We ran DFT-r2SCAN on a Si_3≡C• defect near the interface of SiO2 on the polar faces of 4H-SiC (4H-SiC(000-1) C-face/SiO2, interface no. 2, 0.9 Å on the semiconductor side) (remark: one site in one model; the same calculation in HSE06 failed its lab check) and found that its Fermi level above the 4H-SiC VBM at which charge states 0 and -1 have equal formation energy is 1.45 eV.